Relaxed structures from a DFT study of the reaction Ni(CO)4* → Ni(CO)3* + CO* on Ni-terminated δ-Ni2Si(100) (axes b < a < c) precovered with 7.6 H per nm²

They can include metastable forms and reference structures, such as a clean host or a free molecule. Learned potentials proposed many of the starting structures, and made any amorphous part.

A slab (H8Ni48Si24), relaxed in rev-vdW-DF2 with the first 32 atoms held:
80
Lattice="10.2355 0 0 -0.551 10.2207 0 0 0 25" pbc="T T F"
Ni 0.311 1.679 6
Ni 7.85 4.234 6
Ni 5.154 6.789 6
Ni 2.457 9.344 6
Ni 4.737 0.949 6.646
Ni 2.041 3.504 6.646
Ni 9.58 6.059 6.646
Ni 6.883 8.614 6.646
Si 9.008 0.055 6.872
Si 6.311 2.61 6.872
Si 3.615 5.165 6.872
Si 0.918 7.72 6.872
Si 2.542 1.332 7.232
Si -0.155 3.887 7.232
Si 7.384 6.443 7.232
Si 4.687 8.998 7.232
Ni 8.507 2.226 7.459
Ni 5.81 4.782 7.459
Ni 3.114 7.337 7.459
Ni 0.417 9.892 7.459
Ni 6.777 0.401 8.104
Ni 4.081 2.956 8.104
Ni 1.384 5.511 8.104
Ni 8.923 8.067 8.104
Ni 0.762 2.154 8.508
Ni 8.3 4.709 8.508
Ni 5.604 7.264 8.508
Ni 2.907 9.819 8.508
Ni 9.268 0.329 9.154
Ni 6.571 2.884 9.154
Ni 3.874 5.439 9.154
Ni 1.178 7.994 9.154
Si 4.984 1.222 9.316
Si 7.147 8.878 9.326
Si 2.297 3.786 9.401
Si 9.843 6.327 9.37
Si 8.756 2.486 9.73
Si 6.064 5.05 9.746
Si 3.362 7.596 9.773
Si 0.667 10.16 9.757
Ni 2.776 1.606 9.963
Ni 0.085 4.128 9.993
Ni 7.639 6.695 9.952
Ni 4.943 9.264 9.956
Ni 1.8 5.97 10.515
Ni 7.246 0.891 10.568
Ni 4.528 3.486 10.56
Ni 9.429 8.543 10.56
Ni 0.244 1.64 11.043
Ni 7.813 4.177 11.027
Ni 5.215 6.775 11.046
Ni 2.44 9.396 11.04
Ni 4.739 0.938 11.549
Ni 9.529 6.025 11.625
Ni 6.883 8.598 11.555
Ni 1.992 3.407 11.687
Si 8.974 0.006 12.092
Si 6.278 2.563 12.079
Si 3.597 5.139 12.075
Ni 3.098 7.33 12.191
Si 0.865 7.644 12.171
Si 2.584 1.277 12.285
Si 9.972 3.881 12.296
Si 7.391 6.455 12.298
Si 4.689 8.986 12.305
Ni 5.815 4.767 12.543
Ni 8.466 2.18 12.615
Ni 0.415 9.87 12.551
Ni 6.775 0.386 12.941
Ni 4.137 2.959 12.943
Ni 1.389 5.448 12.868
Ni 8.93 8.103 12.955
H 1.47 3.855 13.242
H 1.823 0.551 13.586
H 9.316 3.088 13.628
H 6.668 5.658 13.583
H 5.088 4.018 13.776
H -0.333 9.146 13.785
H 5.281 9.618 13.8
H 7.726 1.391 13.852
